At the r2SCAN+rVV10 level, a free-standing (101) slab of tetragonal (P42/nmc) ZrO2 with 5 cation layers (Miller indices referred to a 3.6 × 3.6 × 5.2 Å cell, 4 HF adsorbed per 45 Å² surface cell on each side) (remark: not checked against measurements; sensitive to the arrangement of H) shows a magnitude of the vacuum-level offset between the two faces of 0.01 eV and an ionisation potential shift relative to the clean slab (measured from the bulk valence band maximum, averaged over the two faces) of -0.17 eV. At the r2SCAN on r2SCAN+rVV10 geometries level, a freestanding (100)-oriented HfO2 thin film 6 cation layers thick, cut from the ferroelectric orthorhombic Pca2_1 phase (c as the polar axis, uptake of 3 H2O per surface in a 25 Å² cell) (remark: not checked against measurements; some molecules are loosely bound and turn easily; sensitive to the arrangement of H) shows a magnitude of the vacuum-level offset between the two faces of 0.04 eV.